compound, symmetry, functional, remark, result
trigonal Cs6Te2SeS, P3, r2SCAN+SOC, -, hole effective mass (harmonic mean over directions) 1.577 m_0
monoclinic Fr2Na3I3Cl2, Cm, PBEsol, doubtful, hole effective mass (harmonic mean over directions) 1.262 m_0
rhombohedral Ga2SnI6, R3, PBEsol+D3(BJ), -, hole effective mass (harmonic mean over directions) 1.540 m_0; arithmetic mean of the Voigt and Reuss shear moduli 9.94 GPa; isotropic Young's modulus in the Voigt–Reuss–Hill (VRH) scheme 26.03 GPa; c11 41.82 GPa; c12 13.80 GPa; c13 15.33 GPa
BaSrFeTaO6, F-43m, PBEsol, not the ground state; doubtful: the gap is so narrow that the bands may be inverted, hole effective mass (harmonic mean over directions) 0.690 m_0
Ba2MgSe3, Immm, TASK, -, hole effective mass (harmonic mean over directions) 0.676 m_0; median optical excitation energy 7.521 eV
cubic TiIrZnAl, F-43m, r2SCAN, -, hole effective mass (harmonic mean over directions) 0.624 m_0
rhombohedral In2Al3As4Sb, R3m, r2SCAN, -, hole effective mass (harmonic mean over directions) 0.201 m_0
rhombohedral Cs2SrS2O8, R-3m, PBEsol, doubtful, hole effective mass (harmonic mean over directions) 7.921 m_0